PET-OMat-S (machine-learned potential) predicts that tetragonal CoNiSnSi (P4mm) (remark: without LO-TO splitting) has a top optical phonon of 325 cm-1.
B3LYP gives trigonal InAl₂BN₄ (P3m1) a calculated smallest direct gap of 2.826 eV.
Stillinger-Weber (force field) predicts that rhombohedral Hg₆ZnSeTe₆ (R3m) (uniaxial strain ε = +2% along [0001]) has a volume of 32.1 Å³/atom.
optB88-vdW predicts that orthorhombic chromium(II) chloride (Pnn2) has a net moment of 0.00 μB/atom.
MACE-MPA-0 (machine-learned potential) predicts that orthorhombic PZT 50/50 (Amm2) has a bulk modulus of 65 GPa. When PbZr0.5Ti0.5O3 (alloy) is measured, the bulk modulus is 76 GPa (ceramic, sample possibly porous).
PBE gives Nb3TiO8 (Cmmm) (-3% uniaxial strain along [010]) a volume of 11.5 Å³/atom.
PBEsol gives orthorhombic MnFePtNi (Pmmm) ((010)-plane biaxial strain: +2.4%, cell clamped out of plane) a density of states within about 0.2 eV of the Fermi level of 1.055 states/eV per atom, a mean Fermi velocity of 2.941 10⁵ m/s, a spin polarisation near the Fermi level of -54.30 % and a largest spin moment on one atom of 3.433 μB.
PBEsol gives BSb (F-43m) a Poisson's ratio (Hill average) of 0.167, a Vickers hardness (empirical estimate) of 12.81 GPa, a longitudinal speed of sound in a polycrystal of 5.962 km/s, a transverse speed of sound in a polycrystal of 3.770 km/s and an elastic Debye temperature of 467.4 K.
r2SCAN+rVV10 gives Ge3SiO8 (Pmmm) a volume of 9.0 Å³/atom.
PW91 gives rhombohedral GaInAsN (R3m) an energy of formation of 0.10 eV/atom.
r2SCAN+D3(BJ) gives orthorhombic ZnSn₃O₄ (Pmm2) (external pressure of 4.5 GPa) a volume of 15.3 Å³/atom.
revPBE predicts that hexagonal AuMg (P6₃/mmc) has a calculated band gap of 0.00 eV.